Computed values

Compound; Case; Functional; Remark; Result
Bi substituting for Ta in amorphous Ta50C25N25; sample mean, one value per site; RPBE on r2SCAN geometries; "not checked against measurements; a learned potential made the glass; only 1 site gave a value; sites were chosen for an easy hop of the host's atom"; barrier to hop into a neighbouring Ta vacancy 0.09 eV
Ga substituting for Ta in amorphous Ir45Ta55; sample mean, one value per site; PBEsol on r2SCAN geometries; "not checked against measurements; a learned potential made the glass; some hops end in hardly any well; only 2 sites gave a value; sites were chosen for an easy hop of the host's atom"; barrier to hop into a neighbouring Ta vacancy 0.10 eV
P substituting for Ta in amorphous Ta50Si20N30; sample mean, one value per site; PBEsol on r2SCAN geometries; "not checked against measurements; a learned potential made the glass; some hops don't start from their lowest state; sites were chosen for an easy hop of the host's atom"; barrier to hop into a neighbouring Ta vacancy 0.32 eV
Pd substituting for Ta in amorphous TaB2; sample mean, one value per site; RPBE on r2SCAN geometries; "not checked against measurements; a learned potential made the glass; sites were chosen for an easy hop of the host's atom"; barrier to hop into a neighbouring Ta vacancy 0.49 eV
Au substituting for Ta in amorphous Ta4N; sample mean, one value per site; PBEsol on r2SCAN geometries; "not checked against measurements; a learned potential made the glass; sites were chosen for an easy hop of the host's atom"; barrier to hop into a neighbouring Ta vacancy 0.90 eV
Re substituting for Ta in amorphous TaC; sample mean, one value per site; PBEsol on r2SCAN geometries; "not checked against measurements; a learned potential made the glass; the electronic state varies in some hops; sites were chosen for an easy hop of the host's atom"; "barrier to hop into a neighbouring Ta vacancy 1.54 eV; activation energy of the vacancy hop relative to Ta's own (barrier difference less binding) 0.25 eV"